compound  symmetry  method  result
Al1 Au6 Pd1  Amm2  r2SCAN meta-GGA  mean Bader basin volume V_Bader of Pd 16.8 Å3; mean Bader basin volume V_Bader of Au 18.4 Å3; mean Bader basin volume V_Bader of Al 7.1 Å3
Cu1 Ge1 Sr1  I4_1md  r2SCAN meta-GGA  mean Bader basin volume V_Bader of Sr 19.3 Å3; mean Bader basin volume V_Bader of Cu 20.9 Å3; mean Bader basin volume V_Bader of Ge 28.5 Å3
H1 N1 Ti2  P3m1  r2SCAN meta-GGA  mean Bader basin volume V_Bader of Ti 10.4 Å3; mean Bader basin volume V_Bader of N 11.3 Å3; mean Bader basin volume V_Bader of H 6.1 Å3
Ba3Au2In4  C2/m  r2SCAN meta-GGA  mean Bader basin volume V_Bader of Ba 28.2 Å3; mean Bader basin volume V_Bader of Au 34.2 Å3; mean Bader basin volume V_Bader of In 31.9 Å3